First-principles data

[rev-vdW-DF2] Al(N(CH3)2)(acac) adsorbed on Al-terminated NiAl(100), acac: acetylacetonate (remark: this method missed its lab check): formation energy (against Al(s), CH4(g), H2O(g), NH3(g) and H2(g)) = 2.03 eV
[harmonic transition-state theory on RPBE//rev-vdW-DF2] RhCl(PF3)2(ads) → Rh(PF3)2(ads) + Cl(ads) on Rh(111) at a B precoverage of 23.5 nm⁻², 1.57 nm² cell (remark: the surface itself rearranges; a bond is so stretched that an adsorbate may be little more than its pieces; the layer rearranges into a higher form than its reference, and a lower one may exist; it may split as it lands; the layer has a lower arrangement that the search missed; the search may have missed a lower arrangement of the layer; no saddle, and the path may rise further; may be too fast, as any rise to the separated fragments isn't counted): log10 of the forward rate constant in s⁻¹ (200 °C) = 9.8, log10 of the forward rate constant in s⁻¹ (300 °C) = 10.2, log10 of the forward rate constant in s⁻¹ (400 °C) = 10.4
[HSE06 + transition-state theory with a kT/h prefactor] Si(001)/SiO2 interface, Si dangling bond (backed by three Si, a centre of the Pb family) near the interface, 0.9 Å into the Si from interface 1, total charge 0, reaction: Si-F + H2O → Si-OH + HF (remark: one path at one site in one model; the reactants have a lower arrangement; not checked against measurements): log10 of the zero-point-corrected forward rate per second (at 125 °C) = 3.3, log10 of the zero-point-corrected forward rate per second (at 400 °C) = 7.5
[optB86b-vdW on r2SCAN geometries] Ni2Si (dinickel silicide) (No. 62), Co diffusing by the vacancy mechanism, on Ni's site, paired with a vacancy of Ni, axes b < a < c, rich limits set by the pure elements or spontaneous vacancies, ignoring other compounds (remark: the same calculation in r2SCAN missed its lab check; diffusion in real samples may be far faster): activation energy of diffusion with equilibrium vacancies (Ni-rich) = 2.44 eV, activation energy of diffusion with equilibrium vacancies (Si-rich) = 1.64 eV
[r2SCAN+rVV10 on rescaled r2SCAN geometries] Ti2AlC (No. 194), fluorine trapped by the aluminum vacancy, F next to 3 Ti, including the vacancy's formation, F taken from HF with release of H2, removed Al referred to the pure element (remark: not checked against measurements): solution energy (without zero-point energy) = 0.87 eV, solution energy (with zero-point energy from r2SCAN) = 0.81 eV
[RPBE//rev-vdW-DF2] Al(CH3)2Cl_ad → Al(CH3)Cl_ad + CH3_ad on F-precovered Al3Ta(110) (Al-term., 15.1 F_ad/nm²), 1.4 nm² cell (remark: the surface itself rearranges; the layer rearranges into a lower form than its reference; the layer has a lower arrangement that the search missed; the saddle has no imaginary mode on a rigid slab; counts from the reactant's rearranged layer; the search may have missed a lower arrangement of the layer; may include a further rebuilding of the surface): activation barrier from the adsorbed reactant = 2.33 eV
[RPBE//rev-vdW-DF2] SiH3CH3(ad) → SiH2CH3(ad) + H(ad) on Ni/Si-terminated NiSi(111) precovered with CO at 8.6 × 10¹⁴ cm⁻², 1.16 nm² cell (remark: not checked against measurements; the surface itself rearranges; the layer rearranges into a higher form than its reference, and a lower one may exist): reaction energy (each species adsorbed separately) = -0.02 eV
[ωB97M-V//ωB97X-D3(BJ)] gas-phase dissociative electron attachment e⁻ + Mg(EtCp)F → Mg(EtCp) + F⁻ (remark: not checked against measurements): thermochemical threshold energy at 0 K = 2.81 eV
[LDA] monoclinic P21/c Hf0.75Zr0.25O2 doped with 6.25% Si on the cation sites, stress-free, one quasi-random Hf23Zr7Si2O64 cell: mean static permittivity (at fixed strain) = 17.7, lowest principal static permittivity (at fixed strain) = 15.4, middle principal static permittivity (at fixed strain) = 18.0, highest principal static permittivity (at fixed strain) = 19.9
[rev-vdW-DF2] reaction Ti(N(CH3)2)2Cl2* → Ti(N(CH3)2)Cl2* + N(CH3)2* on Al-terminated Al3Ti(110) precovered with 7.1 CH3 per nm², 1.4 nm² cell (remark: this method missed its lab check on clean surfaces' barriers; an adsorbed state may be short-lived; the layer has a lower arrangement that the search missed; the layer rearranges into a higher form than its reference, and a lower one may exist; the search may have missed a lower arrangement of the layer; the layer is metastable; only an estimate, as no saddle converged): activation barrier from the adsorbed reactant = 3.04 eV
[PBEsol ΔSCF on r2SCAN+rVV10 geometries] a-SiO2 with OH coverage of 4.1 nm⁻², Si atom (in a molecule with no bond to the surface; bonded to 2 C and 2 Cl) of intact adsorbed SiMe2Cl2, coverage 0.69 per nm² (remark: not checked against measurements; one small patch, and a learned potential made the glass; the surface is metastable, as it has a lower form): core-level Si 2p3/2 binding-energy shift (relative to Si bonded to 2 C and 2 Cl in gaseous SiMe2Cl2) = -0.40 eV
[DD-r2SCAN] monoclinic zirconium(IV) oxide, Pd incorporated on the Zr sublattice, net spin 1 μB at charge -3 and 0 μB at charge -4 (remark: it has rearranged away from the named sites; a lower electronic state was found; one vibration describes it poorly; such barriers missed their lab check, and real ones can be far lower): classical capture barrier from the configuration-coordinate curves (electron capture at charge -3) = 0.55 eV, Marcus capture barrier (electron capture at charge -3) = 0.12 eV